First-principles data

Within r2SCAN+rVV10, TiZr2N4 (R-3m, rhombohedral) is found to have a density of 5.88 g/cm³, an energy above competing phases of 229 meV/atom and a cohesive energy of 6.77 eV/atom.
Within HSE06, tungsten thiotetrabromide (I4, tetragonal) is found to have a calculated least direct gap of 2.29 eV.
Within r2SCAN, ZnIrFe2 (P4/mmm, tetragonal) is found to have an energy of formation of -0.05 eV/atom.
Within HSE06, ZnB2Se4 (I-4, tetragonal) is found to have a calculated least direct gap of 3.25 eV.